{"compound": "CuSbBO5", "space_group": "C2/c", "method": "DFT (r2SCAN)", "remark": "has imaginary modes", "wavenumber of the most imaginary phonon mode [cm⁻¹]": -142, "phonon cutoff frequency [cm⁻¹]": 1108, "highest long-wavelength LO phonon frequency ωLO [cm⁻¹]": 1108}
{"compound": "Ta2V3Si (tantalum vanadium silicide)", "space_group": "P6_3/mmc, no. 194", "method": "DFT (r2SCAN)", "ρ (I ∥ a) at 300 K [uOhm cm]": 96, "resistivity ρc at T = 300 K [uOhm cm]": 51}